First-principles data

r²SCAN predicts that the Σ37 (743)[-111] symmetric tilt grain boundary in fcc Rh (remark: not checked against measurements) has a W$_{sep}$ of 3.94 J m-2.

RPBE gives the Σ25 (534)[11-2] symmetric tilt grain boundary in fcc Cu (remark: not checked against measurements) a W$_{sep}$ of 1.81 J m-2.

GGA-PBEsol predicts that the NiSi(010)/N/NiSi(010) sandwich (MnP-type NiSi, 12.3 N atoms per nm²) (listed in order from bottom to top, close-packed rows aligned in plane) (remark: the same calculation in r2SCAN missed its lab check; an idealized interface; the parted faces rebuild; a lower structure may exist) has a W$_{sep}$,min of 2.12 J m-2.

GGA-PBEsol predicts that the Σ3 asymmetric tilt GB in fcc Al, (33$\bar{1}$) plane of one grain facing (1 1 13) of the other, tilt axis [1$\bar{1}$0] (remark: not checked against measurements; a lower structure may exist; the cut leaves faces that lie above the crystal's plain ones) has a W$_{sep}$ of 1.99 J m-2.

RPBE predicts that the RhAl(110)/F/RhAl(110) sandwich (CsCl-type RhAl, 8 F atoms per nm²) (listed in order from bottom to top, close-packed rows aligned in plane) (remark: the same calculation in r2SCAN missed its lab check; an idealized interface; the parted faces rebuild; a lower structure may exist) has a W$_{sep}$,min of 0.96 J m-2.

r²SCAN predicts that the bcc Mo(110) / 3.6 S atoms per nm² / bcc Mo(110) junction (listed from the bottom up, close-packed rows parallel) (remark: this method missed its lab check; an idealized interface; it has moments that may be an artifact) has a W$_{sep}$,min of 4.33 J m-2.

GGA-PBEsol predicts that the (20-25)[1-210] symmetric tilt grain boundary in hcp Re (remark: not checked against measurements; a lower structure may exist; the work of separation may be too high; may not be converged) has a W$_{sep}$ of 6.25 J m-2.

r²SCAN predicts that [1$\bar{2}$10]-tilt (10$\bar{1}$9) symmetric grain boundary in hexagonal close-packed ruthenium (remark: not checked against measurements; the cut leaves faces that lie above the crystal's plain ones) has a W$_{sep}$ of 4.75 J m-2.

GGA-PBEsol gives the bcc-W Σ25(430) STGB with tilt axis [001] (remark: not checked against measurements) a W$_{sep}$ of 5.63 J m-2.

r²SCAN gives the Σ5 (790)/(11 -3 0)[001] asymmetric tilt grain boundary in bcc Ta (remark: not checked against measurements) a W$_{sep}$ of 3.87 J m-2.

RPBE predicts that the Σ85 (760)[001] symmetric tilt grain boundary in fcc Ir (remark: not checked against measurements; a lower structure may exist; the work of separation may be too high; may not be converged; may depend on the cell's size) has a W$_{sep}$ of 4.24 J m-2.

r²SCAN predicts that MoSi$_2$ (C11b), (111)[1$\bar{1}$0] symmetric tilt grain boundary (remark: not checked against measurements) has a W$_{sep}$ of 2.98 J m-2.

r²SCAN predicts that the Σ11 (995)/(-3 -3 13)[1-10] asymmetric tilt grain boundary in diamond-cubic Si (remark: not checked against measurements; may not be converged) has a W$_{sep}$ of 2.66 J m-2.

HSE predicts that the ($\bar{2}$12) twin boundary in monoclinic HfO$_2$ (remark: not checked against measurements; the cut leaves faces that lie above the crystal's plain ones; may depend on the cell's size) has a W$_{sep}$ of 1.80 J m-2.

r²SCAN predicts that the Σ3 (110) twist grain boundary in CsCl-type RuAl (remark: not checked against measurements) has a W$_{sep}$ of 4.20 J m-2.

r²SCAN gives the Σ17 (223)[1-10] symmetric tilt grain boundary in L12 Al3Sc (remark: not checked against measurements) a W$_{sep}$ of 2.13 J m-2.

r²SCAN predicts that the fcc Cu(111) / 6.8 C atoms per nm² / hcp Ru(0001) junction (listed from the bottom up, matched at 13:12 surface cells, strained by up to 1.4%, each crystal's close-packed rows turned from the last one's by 16°) (remark: this method missed its lab check; an idealized interface) has a W$_{sep}$,min of 2.84 J m-2.

r²SCAN predicts that the Σ29 (423)[11-2] symmetric tilt grain boundary in CsCl-type NiAl (remark: not checked against measurements) has a W$_{sep}$ of 3.08 J m-2.

GGA-PBEsol gives the Σ3 (112)[1-10] symmetric tilt grain boundary in rock-salt TiC (remark: not checked against measurements) a W$_{sep}$ of 5.21 J m-2.

GGA-PBEsol predicts that the Σ9 (114)[1-10] symmetric tilt grain boundary in bcc Nb (remark: not checked against measurements; a lower structure may exist) has a W$_{sep}$ of 4.09 J m-2.

RPBE gives the Σ17 (410) boundary between NaCl-type HfN grains tilted symmetrically about [001] (remark: not checked against measurements) a W$_{sep}$ of 1.37 J m-2.

GGA-PBEsol gives the Σ3 (111) twin boundary in B20 CoSi (remark: not checked against measurements) a W$_{sep}$ of 3.65 J m-2.

RPBE gives the Σ21 (111) twist grain boundary in rock-salt TiN (remark: not checked against measurements; the work of separation may be too high; may not be converged) a W$_{sep}$ of 3.10 J m-2.

r²SCAN predicts that the Σ9 (114)[1-10] symmetric tilt grain boundary in fluorite CoSi2 (remark: not checked against measurements; may include another fault beside the boundary; a lower structure may exist) has a W$_{sep}$ of 3.30 J m-2.

GGA-PBEsol predicts that the Σ11 (441)/(-2-25)[1-10] asymmetric tilt grain boundary in CsCl-type IrAl (remark: not checked against measurements) has a W$_{sep}$ of 3.49 J m-2.

RPBE gives the D023 Al3Zr(114) / 7.7 F atoms per nm² / D023 Al3Zr(114) junction (listed from the bottom up, close-packed rows parallel, the two leads aligned) (remark: the same calculation in r2SCAN missed its lab check; an idealized interface; the parted faces rebuild) a W$_{sep}$,min of 1.01 J m-2.

r²SCAN predicts that WSi$_2$ (C11b), (203)[010] symmetric tilt grain boundary (remark: not checked against measurements; a lower structure may exist) has a W$_{sep}$ of 3.35 J m-2.

r²SCAN predicts that the (10$\bar{1}$3) twin interface in WC with the WC-type structure (remark: not checked against measurements) has a W$_{sep}$ of 6.61 J m-2.

GGA-PBEsol gives the (10-13)[1-210] symmetric tilt grain boundary in AlB2-type TiB2 (remark: not checked against measurements) a W$_{sep}$ of 5.76 J m-2.

GGA-PBEsol predicts that the hcp Ru(0001) / 7.3 C atoms per nm² / CsCl-type NiAl(110) junction (listed from the bottom up, matched at 13:7 surface cells, strained by up to 1.1%, close-packed rows parallel) (remark: the same calculation in r2SCAN missed its lab check; an idealized interface; the parted faces rebuild; a lower structure may exist) has a W$_{sep}$,min of 3.83 J m-2.

GGA-PBEsol gives the (313) twin boundary in TiSi$_2$ with the C54 structure (taking a as the shortest and c as the longest cell axis) (remark: not checked against measurements) a W$_{sep}$ of 2.87 J m-2.

GGA-PBEsol predicts that the C54 TiSi2(001) / 7.7 O atoms per nm² / bcc Mo(110) junction (bottom-to-top sequence, commensurate at 4:11 surface unit cells, largest strain 2%, close-packed rows of consecutive crystals misoriented by 13°, indexed with a < b < c) (remark: the same calculation in r2SCAN missed its lab check; an idealized interface; the parted faces rebuild; a lower structure may exist) has a W$_{sep}$,min of 2.10 J m-2.